DFT results

Task: estimate the RPBE on rescaled r²SCAN geometries result for He interstitial migration in Si2Ti (Cmcm) (remark: not checked against measurements; reaching this path from the most stable site may cost more).
Answer: diffusion barrier along [001] without ZPE correction 0.84 eV and activation energy for migration parallel to [001] including r2SCAN zero-point energy 0.79 eV

Q: What does r2SCAN give for B migration by the interstitial mechanism in Ta4N5 (I4/m) (remark: not checked against measurements; one hop wasn't confirmed by a DFT saddle, so a barrier may be higher; a lower path may have been missed)?
A: The diffusion barrier along [001] without ZPE correction is 2.18 eV and the [001] migration barrier ΔE_mig including zero-point vibrational energy (ZPVE) is 2.17 eV.